When an O atom (bonded to 1 In, 1 Ga and 1 Zn at 1.85 to 2.15 Å) in a-InGaZnO4 (cooling rate 270 K/ps) (defect-free, quenched sample 5) is calculated with LAK on r2SCAN geometries (remark: such values missed their lab check; a learned potential made the glass), the C_Q (e²qQ/h) of ¹⁷O is 4.21 MHz.